Computed values

Q: What does B3LYP-D3(BJ) give for HF + CF₃COOH (T = 230 °C, p = 20000 Pa) (remark: the pressure is the additive's, beside 1,000 Pa of HF)?
A: The saddle-point energy with the helper on the nitride surface is -0.45 eV.